Computed values

Task: estimate the PBEsol on r2SCAN geometries result for La-for-Ru substitution in amorphous Ru₃₇Ta₃₇N₂₆ (site-averaged) (remark: not checked against measurements; a learned potential made the glass; some hops differ from the host atom's; only 1 site gave a value; sites were chosen for an easy hop of the host's atom).
Answer: impurity–vacancy binding energy with a neighboring V_Ru (positive values mean attraction) 0.68 eV

Q: What does optB88-vdW//rev-vdW-DF2 give for the reaction Zr(cyclo[CCHCHCHCH])(Cp)* → Zr(Cp)* + cyclo[CCHCHCHCH]* on Si-terminated ZrSi2(021) (axes c < a < b) (remark: this method puts whole depositions too far uphill)?
A: The reaction energy with each species adsorbed separately is 0.47 eV.

Q: What does rev-vdW-DF2//r2SCAN+rVV10 give for the reaction O-WCl4* + N2H4 → O-WCl3(NHNH2)* + HCl (co-reactant's ligand exchange; following O-H* + WCl5 → O-WCl4* + HCl; the grafted W is bonded to one O and one OH of the surface) on hydroxylated (101) surface of α-cristobalite SiO₂, 4.9 OH nm⁻², all single silanols (periodic surface cell, 1.63 nm²) (remark: not checked against measurements)?
A: The energy of adsorption before reaction, with negative values for bound states is -1.68 eV and the best-site reaction energy including product desorption, from separated reactants to separated products (best of the sites found) is -0.44 eV.

Q: What does DD-PBE0 on HSE06 geometries give for the Ga-Zr pair (Ga_Al–Zr_Al) in α-aluminum oxide in R3̄c, rhombohedral (charge state 0, total spin 1/2, approximate point group C1) (remark: this charge is never the stable one)?
A: The total aluminum spin population is 0.03 electrons, the total gallium spin population is 0.00 electrons, the total oxygen spin population is 0.26 electrons and the total zirconium spin population is 0.71 electrons.

Task: estimate the r2SCAN with a full core hole result for an O atom (neighbours Ga at 1.87 Å (which has 4 O), Zn at 2.04 Å (4 O), In at 2.14 Å (5 O), In at 2.38 Å (6 O)) in amorphous In-Ga-Zn oxide (In:Ga:Zn = 2:1:2) (defect-free, quenched sample 5, 1 eV broadening, energy scale calibrated to ZnO's measured peak) (remark: such values missed their lab check; a learned potential made the glass).
Answer: E_onset (O K-edge, σ = 0.25 Mb) 532.54 eV, absorption-weighted mean photon energy ⟨E⟩ at the O K edge from 528 to 548 eV 538.37 eV and O K-edge absorption peak energy (single peak) 534.9 eV

Q: What does r2SCAN with a full core hole give for an O atom (of a hydroxyl; neighbours Ga at 1.85 Å (which has 4 O), Zn at 1.97 Å (4 O); H at 0.971 Å; 0.97 Å from the defect) at interstitial H (charge +1; as a hydroxyl; nearest metals Ga at 2.4 Å, Zn at 2.6 Å, Ga at 2.7 Å, Zn at 2.9 Å and Ga at 3.1 Å) in a-GaZnO (Ga:Zn = 1:1) (spectrum broadened by 1 eV, photon energies calibrated using the experimental ZnO peak) (remark: such values missed their lab check; a learned potential made the glass)?
A: The E_onset (O K-edge, σ = 0.25 Mb) is 534.15 eV, the absorption-weighted mean photon energy ⟨E⟩ at the O K edge from 528 to 548 eV is 539.44 eV and the O K-edge absorption peak energy (single peak) is 537.0 eV.

Q: What does GGA-PBEsol give for zincblende BeO with 50% Zn cation substitution (fully relaxed, single Be₂₄Zn₂₄O₄₈ SQS) (remark: not checked against measurements)?
A: The cell parameter a is 4.170 angstrom.

Task: estimate the transition-state theory on r2SCAN+rVV10 result for the ligand transfer F* + Hacac → acac* + HF, which hands acac to a top Ga atom (originally bonded to 5 F) on GaF₃ in amorphous form (1.39 nm^2 surface supercell) (remark: this method missed its lab check on barriers; a lower path may exist; one site of one small amorphous model; the products lie above the transition state).
Answer: log10 of the surface reaction rate constant in s⁻¹ at 150 °C, from the adsorbed state 3.3, log10 of the surface reaction rate constant in s⁻¹ at 250 °C, from the adsorbed state 5.1 and log10 of the surface reaction rate constant in s⁻¹ at 350 °C, from the adsorbed state 6.3

Task: estimate the ωB97M-V/SMD//B3LYP-D4 result for the aqueous cleavage of the Si-O bond of Si(OH)₃-OCH₃ (a cluster model of deposited SiO₂) by H₃PO₄ (3 additional explicit H₂O, etchant at 1 mol L⁻¹, associative reaction path) (remark: this method missed its lab check; the change with temperature is unreliable).
Answer: free energy of activation ΔG_act (80 °C, max. rise from reactants or any prior minimum) 79.1 kJ mol⁻¹, log10 of the reaction rate per bond in 1/s from the Eyring equation at 80 °C with 1 M etchant 1.2, free energy of activation ΔG_act (160 °C, max. rise from reactants or any prior minimum) 97.0 kJ mol⁻¹ and log10 of the reaction rate per bond in 1/s from the Eyring equation at 160 °C with 1 M etchant 1.3

Task: estimate the PW6B95-D3(BJ)//ωB97X-D3(BJ) result for the encounter complex in the gas-phase silyl-transfer reaction between CuI and Si₂Cl₆ yielding Cu(SiCl₃) and SiCl₃I (in the singlet electronic state) (remark: not checked against measurements).
Answer: enthalpy relative to the separated reactants at 298 K -71.4 kJ mol⁻¹

Q: What does r2SCAN ΔSCF on r2SCAN+rVV10 geometries give for a C atom (bonded to 3 H and C) of intact adsorbed BuPO3H2 on 0.25 ML O(hcp)/Ru(0001)-(2×2) (areal coverage of 0.57 per square nanometer) (remark: its lab check passed, but had no case like this)?
A: The C 1s binding energy (referenced to the Fermi level, calibrated to one measured line) is 284.15 eV.

Q: What does r2SCAN with HSE06 band edges give for the K interstitial (Kᵢ) in silicon carbodiimide nitride in Aea2, orthorhombic (with Δμ_K = -1.52 eV relative to the elemental phase) (remark: a lower state may be missing; the host itself is unstable; the chemical potentials are unsure; not checked against measurements)?
A: The formation energy in the +1 charge state with the Fermi level at the valence band maximum is -2.34 eV and the defect formation energy E^f for a mid-gap Fermi level is 0.54 eV.